Computed values

[GGA-PBE] rock-salt silicon carbide (Fm3̄m): calculated energy gap = 0.00 eV [experimental value: SiC (4H, P63mc): band gap = 3.1 eV (298 K)]